DFT results

Task: estimate the SevenNet-l3i5+D3(BJ) (machine-learned potential) result for hexagonal MgS (magnesium sulphide) (No. 186).
Answer: lowest optical phonon at the zone centre (negative if imaginary) 44.29 cm⁻¹

Task: estimate the PET-MAD-S 1.6 (machine-learned potential) result for InScN2 (P3m1).
Answer: volume 15 Å³ per atom